r²SCAN run on hexagonal La2CuZnSi2 (space group P-6m2) finished: density of states within about 0.4 eV of the Fermi level = 0.608 states/eV per atom
r²SCAN run on monoclinic Sr2IrCdIn (space group Cm) finished: mean distance from Cd to its 2 nearest neighbours = 2.813 Å, mean distance from In to its 2 nearest neighbours = 2.770 Å
DFT-LDA run on MgZr, (001)-oriented film, approx. thickness: 10 Å, orientation: {100} (parent cubic basis) finished: calculated band gap = 0.00 eV
HSE run on tetragonal IrCu2Al9 (space group P4/mmm), neutral aluminum vacancy (site 1 of 4), 48-atom supercell finished: density of states within about 0.4 eV of the Fermi level = 0.275 states/eV per atom
r2SCAN+SOC run on tetragonal LaZnSi (space group I-4m2), neutral zinc vacancy, 30-atom simulation cell, with respect to the elemental phases (remark: doubtful: it includes the strain energy of another functional's geometry) finished: formation energy = 1.37 eV
TPSS run on monoclinic Ba2SrMg2As4 (space group C2/m) finished: calculated band gap = 0.00 eV
RS-DDH run on monoclinic ZnN6 (space group C2), bismuth dopant on a zinc site, on 1 of 6 sublattice sites finished: calculated gap between filled and empty levels = 3.122 eV, net spin moment of the cell = 1 μB, largest spin moment on one atom = 0.234 μB
HSE run on cubic VMo(110) slab (space group Fd-3m), film thickness 12.9 Å finished: calculated band gap = 0.00 eV
vdW-DF-cx run on trigonal NbMo3Se6Te2 (space group P3m1) finished: density of states within about 0.4 eV of the Fermi level = 0.244 states/eV per atom
HSE run on rhombohedral Ge2HfTiO6 (space group R3m), neutral germanium vacancy (site 2 of 2), 40-atom simulation cell, with respect to the elemental phases (remark: doubtful: it includes the strain energy of another functional's geometry) finished: formation energy = 1.50 eV
GGA-PBEsol run on tetragonal EuNiGe3(100) slab (space group I4mm), film thickness 4.3 Å finished: mean distance to the nearest neighbour = 2.508 Å, distance between the film's outermost nuclei = 2.752 Å, shortest distance between two atoms = 2.339 Å
GGA-PBEsol run on tetragonal PtNiCu2 (space group I4/mmm), neutral copper vacancy, 32-atom supercell finished: mean outward shift of the defect site's first shell of neighbours = -0.029 Å, largest shift of a host atom = 0.066 Å